With r2SCAN meta-GGA, we obtain for cubic Cs₂BaSb (space group F4̄3m) a theoretical density of 5.03 g/cc, an energy relative to competing phases of 349 meV atom⁻¹, a cohesive energy of 1.90 eV per atom and a DOS(EF) of 0.76 per eV per atom.

With r2SCAN meta-GGA, we obtain for hexagonal Li₂PtSi₃ (space group P6₃/mmc) a theoretical density of 5.65 g/cc, an energy relative to competing phases of -46 meV atom⁻¹, a cohesive energy of 4.33 eV per atom and a DOS(EF) of 0.03 per eV per atom.

Calculations on tetragonal TiAg₂C (space group I4/mmm) with r2SCAN meta-GGA yield a theoretical density of 8.11 g/cc, an energy relative to competing phases of 115 meV atom⁻¹, a cohesive energy of 4.88 eV per atom and a DOS(EF) of 0.24 per eV per atom.

Calculations on hexagonal CuAl₄O₈H₃ (space group P6̄m2) with r2SCAN meta-GGA yield a theoretical density of 3.83 g/cc and a cohesive energy of 5.42 eV per atom.

With r2SCAN meta-GGA, we obtain for Sr3GeO (space group Pnma) a theoretical density of 4.53 g/cc, an energy relative to competing phases of -17 meV atom⁻¹ and a cohesive energy of 4.02 eV per atom.

With r2SCAN meta-GGA, we obtain for rhombohedral Mg₃Zn(O₂)₄ (space group R3̄) a theoretical density of 3.89 g/cc, an energy relative to competing phases of 144 meV atom⁻¹ and a cohesive energy of 4.07 eV per atom.

With r2SCAN+rVV10, we obtain for hexagonal K₂NaTe₂I (space group P6₃/mmc) a theoretical density of 3.40 g/cc, an energy relative to competing phases of 49 meV atom⁻¹ and a cohesive energy of 2.72 eV per atom.

With r2SCAN meta-GGA, we obtain for hexagonal CaPr₃Ni₄ (space group P6̄m2) a theoretical density of 5.73 g/cc, an energy relative to competing phases of 0 meV atom⁻¹ and a DOS(EF) of 0.72 per eV per atom.

In experiments on MgSe (phase not stated), the cohesive energy is 662 kJ/mol, or 3.43 eV per atom (heats of formation). In experiments on MgSe (rock salt, Fm-3m), the density is 4.21 g/cm³. Calculations on zinc-blende magnesium selenide (space group F4̄3m) with r2SCAN+rVV10 yield a theoretical density of 3.29 g/cc and a cohesive energy of 3.71 eV per atom.

Calculations on trigonal OsBeGe (space group P3₁12) with r2SCAN meta-GGA yield a theoretical density of 12.35 g/cc, an energy relative to competing phases of 29 meV atom⁻¹ and a cohesive energy of 5.44 eV per atom.

With optB86b-vdW, we obtain for monoclinic NaBi₃S₄ (space group C2/m) a theoretical density of 6.56 g/cc, an energy relative to competing phases of 119 meV atom⁻¹ and a DOS(EF) of 0.40 per eV per atom.

With r2SCAN meta-GGA, we obtain for monoclinic Li₂Cd₃Cl₈ (space group C2/m) a theoretical density of 3.40 g/cc, an energy relative to competing phases of 14 meV atom⁻¹ and a cohesive energy of 2.87 eV per atom.

With r2SCAN meta-GGA, we obtain for rhombohedral Cu₂In₃Al (space group R3m) a theoretical density of 7.09 g/cc, an energy relative to competing phases of 54 meV atom⁻¹, a cohesive energy of 3.16 eV per atom and a DOS(EF) of 0.31 per eV per atom.

With r2SCAN meta-GGA, we obtain for tetragonal HgCdSi₂As₄ (space group I4̄) a theoretical density of 5.79 g/cc, an energy relative to competing phases of 20 meV atom⁻¹ and a cohesive energy of 2.92 eV per atom.

With r2SCAN meta-GGA, we obtain for tetragonal Sc₃C₄ (space group P4/n) a theoretical density of 3.62 g/cc, an energy relative to competing phases of 67 meV atom⁻¹, a cohesive energy of 6.56 eV per atom and a DOS(EF) of 0.26 per eV per atom.

Calculations on orthorhombic MoPt₂ (space group Immm) with r2SCAN meta-GGA yield a theoretical density of 17.81 g/cc, an energy relative to competing phases of -70 meV atom⁻¹, a cohesive energy of 6.03 eV per atom and a DOS(EF) of 0.60 per eV per atom.